Computed values

According to HSE06+D3, GaBiS in C2/m (-0.5% biaxial strain in the (100) plane) has a computed band-gap energy of 0.72 eV.
At the mBEEF level, ScHfNO2 in I212121 (remark: doubtful: it includes the strain energy of another functional's geometry) shows an enthalpy of formation of -2.96 eV per atom.